- cubic Laves phase yttrium dialuminide (100): r²SCAN γ_surf 1.5 J m⁻²
- BaGe3O9Si (P-6c2): r²SCAN net magnetization 0.0 μB per atom